{"compound": "orthorhombic silicon disulfide", "space_group": "#72", "method": "DFT-LDA", "remark": "doubtful: it relaxed to a cell whose proportions differ from the given one's by over 8%", "energy relative to the I-42d phase [meV atom⁻¹]": 13.83}
{"compound": "tetragonal silver indium telluride", "space_group": "#115", "method": "GGA-PBEsol", "energy relative to the I-42d phase [meV atom⁻¹]": 9.43}
{"compound": "orthorhombic copper indium telluride", "space_group": "#31", "method": "r²SCAN", "energy relative to the I-42d phase [meV atom⁻¹]": 50.58}
{"compound": "1T-GeS2", "space_group": "P-3m1", "method": "PET-MAD-S 1.6+D3(BJ) (machine-learned potential)", "energy relative to the I-42d phase [meV atom⁻¹]": 107.0}
{"compound": "CuAu-ordered copper aluminum diselenide", "method": "r²SCAN+D3(BJ)", "energy relative to the I-42d phase [meV atom⁻¹]": 100.8}
{"compound": "trigonal copper indium diselenide", "space_group": "#156", "method": "DFT-LDA", "remark": "doubtful: it includes the strain energy of another functional's geometry", "energy relative to the I-42d phase [meV atom⁻¹]": 64.67}
{"compound": "trigonal silver indium selenide", "space_group": "#156", "method": "PBEsol+D3", "remark": "doubtful: it includes the strain energy of another functional's geometry", "energy relative to the I-42d phase [meV atom⁻¹]": 84.98}
{"compound": "tetragonal silver gallium selenide", "space_group": "#115", "method": "HSE", "remark": "doubtful: it includes the strain energy of another functional's geometry", "energy relative to the I-42d phase [meV atom⁻¹]": 33.78}
{"compound": "trigonal silver aluminum selenide", "space_group": "#156", "method": "PET-OMAD-S (machine-learned potential)", "energy relative to the I-42d phase [meV atom⁻¹]": 50.63}
{"compound": "tetragonal silicon diselenide", "space_group": "#140", "method": "PET-OMat-S (machine-learned potential)", "remark": "doubtful: it includes the strain energy of another functional's geometry", "energy relative to the I-42d phase [meV atom⁻¹]": -16.84}